Simulation summary

When hexagonal LaSH (P6̄m2, no. 187) (6 GPa) is calculated with DFT-HSE06, the ΔV/V is -6.142 %.

We ran DFT-r2SCAN on tetragonal Ca₆Mg₂CN (P4/mmm, no. 123) (2 GPa) and found that its ΔV/V is -4.333 %.

We ran DFT-HSE06 on trigonal Cs₂NiTeO₆ (P3̄m1, no. 164) (12 GPa) and found that its ΔV/V is -20.27 %.

We ran HSE06+D3 on CIN (R3m) (at 4 GPa) and found that its ΔV/V is -26.47 %.

We ran DFT-HSE06 on hexagonal ZnTe (P6₄22, no. 181) (4 GPa) and found that its ΔV/V is -6.354 %.

We ran r²SCAN+rVV10 on trigonal Sn₃Br₂I₄ (P3̄m1, no. 164) (6 GPa) and found that its ΔV/V is -18.09 %.

We ran DFT-HSE06 on LiNbO3-type ZnGeO₃ (R3c, no. 161) (4.5 GPa) and found that its ΔV/V is -1.870 %.

When CSe2 (P42/mnm) (at 3 GPa) is calculated with HSE06+D3, the ΔV/V is -30.64 %.

We ran DFT-PBEsol on hexagonal TiO₂ (P6₃/mmc, no. 194) (4 GPa) and found that its ΔV/V is -3.797 %.

We ran DFT-r2SCAN on trigonal Ti₄Al₂CN (P3̄1m, no. 162) (15 GPa) and found that its ΔV/V is -7.796 %.

When tetragonal Bi₃Se₃O₂ (I4/mmm, no. 139) (2 GPa) is calculated with r²SCAN+D3(BJ), the ΔV/V is -2.788 %.

When rhombohedral Sb₂Se₂Te (R3̄m, no. 166) (2 GPa) is calculated with HSE06+D3, the ΔV/V is -5.530 %.